First-principles data

anatase TiO2 (space group I41/amd), Sc on Ti's site; r²SCAN; net atomic charge of Sc from Bader analysis, defect charge state +1 2.12 e
Al4Sb3As (space group P-43m), Sc on Al's site, an ordered alloy; r2SCAN+rVV10; net atomic charge of Sc from Bader analysis, defect charge state 0 1.62 e